{"formula": "InS", "sg": "Pnnm", "xc": "HSE06", "magnetic moment [μB/atom]": 0.00}
{"formula": "TiTaO4", "sg": "I4_1md, #109", "xc": "r²SCAN", "magnetic moment [μB/atom]": 0.00}
{"formula": "GdAl23TiSi5O48", "sg": "Pm, #6", "xc": "r²SCAN", "remark": "the magnetic order is undecided", "magnetic moment [μB/atom]": 0.09}
{"formula": "Sc5ZnSb3", "sg": "P63/mcm", "xc": "r2SCAN+rVV10", "magnetic moment [μB/atom]": 0.29}
{"formula": "K18Ni10Sn11O40", "sg": "P1, #1", "xc": "r2SCAN+U", "remark": "the magnetic order is undecided", "magnetic moment [μB/atom]": 0.25}
{"formula": "GeO2 (germanium dioxide)", "sg": "Pnma, #62", "xc": "r²SCAN", "magnetic moment [μB/atom]": 0.00}
{"formula": "CdZrO3 (cadmium zirconate)", "sg": "R-3, #148", "xc": "HSE06", "magnetic moment [μB/atom]": 0.00}
{"formula": "RbSbS3", "sg": "P2_1, #4", "xc": "r2SCAN+rVV10", "magnetic moment [μB/atom]": 0.00}